{"compound": "InPtMg(110) slab", "space_group": "No. 216", "system": "slab thickness = 6.7 Å", "method": "HSE", "remark": "doubtful: it includes the strain energy of another functional's geometry", "surface energy [J/m²]": 0.95}
{"compound": "Ni3Ru4", "space_group": "No. 12", "method": "GGA-PBEsol", "density of states within about 0.2 eV of the Fermi level [states/eV per atom]": 1.100}